Computed values

1. In4AlP4Sb (#119), Ge replacing P (next to 4 In), sublattice concentration 1/12: DFT-PBEsol density of states within about 0.4 eV of the Fermi level 0.130 states/eV per atom
2. SnGe3 (#156): DFT-PBEsol density of states within about 0.4 eV of the Fermi level 0.180 states/eV per atom
3. Mn3Ni (Fmmm), Co substituting for Ni, 1 in 8: DFT-PBEsol (remark: doubtful) density of states within about 0.4 eV of the Fermi level 1.027 states/eV per atom, spin polarisation near the Fermi level 13.11 %, net spin moment of the cell 8.836 μB, largest spin moment on one atom 1.712 μB
4. Ti4RuNi3Si4 (Pm): DFT (r2SCAN) density of states within about 0.4 eV of the Fermi level 0.647 states/eV per atom
5. VRu3Si2 (#123), neutral missing Ru atom (14-fold site), 24 atoms/cell: DFT (LDA) density of states within about 0.4 eV of the Fermi level 0.601 states/eV per atom, net spin moment of the cell 0.005 μB, largest spin moment on one atom 0.001 μB
6. La9AlSn2 (P4/mmm): MS-B86bl density of states within about 0.4 eV of the Fermi level 1.163 states/eV per atom
7. ScHfPd6 (P63/mmc), neutral Hf vacancy, 32-atom cell: hybrid DFT (HSE06) density of states within about 0.4 eV of the Fermi level 0.323 states/eV per atom
8. Sn2GeSi2 (#44), In replacing Si (site 4 of 4), 25% In-doped: DFT-PBEsol density of states within about 0.4 eV of the Fermi level 0.190 states/eV per atom
9. Nb2F5 (#229), neutral missing F atom (site 2 of 2), 42 atoms/cell: DFT-PBEsol (remark: doubtful: the average over energy may be far from the value at the Fermi level itself, and can even change the other way) density of states within about 0.4 eV of the Fermi level 0.187 states/eV per atom
10. MoGeO4 (#109), neutral missing Ge atom, 24 atoms/cell: DFT (r2SCAN) density of states within about 0.4 eV of the Fermi level 0.128 states/eV per atom, spin polarisation near the Fermi level 79.80 %, net spin moment of the cell 4 μB, largest spin moment on one atom 1.161 μB
11. LaYAgCu (#99), Fe replacing Cu, sublattice concentration 1/8: vdW-DF2 density of states within about 0.4 eV of the Fermi level 0.946 states/eV per atom
12. CuZr2Sb3 (P-4m2), neutral Sb vacancy (8-fold site), 24-atom cell: DFT (r2SCAN) density of states within about 0.4 eV of the Fermi level 0.562 states/eV per atom
13. ZrFeCo4 (#216), Pt replacing Fe, sublattice concentration 1/4: DFT (r2SCAN) density of states within about 0.4 eV of the Fermi level 0.953 states/eV per atom, spin polarisation near the Fermi level -57.86 %, net spin moment of the cell 32.79 μB, largest spin moment on one atom 3.150 μB
14. CrSn2 (#70): DFT (r2SCAN) (remark: not the ground state) density of states within about 0.4 eV of the Fermi level 0.572 states/eV per atom, spin polarisation near the Fermi level 10.34 %, largest spin moment on one atom 3.815 μB
15. Mg2La (#194), neutral missing Mg atom (site 1 of 2), 36 atoms/cell: hybrid DFT (HSE06) density of states within about 0.4 eV of the Fermi level 0.830 states/eV per atom
16. MnAl5 (#11): DFT (LDA) density of states within about 0.4 eV of the Fermi level 0.576 states/eV per atom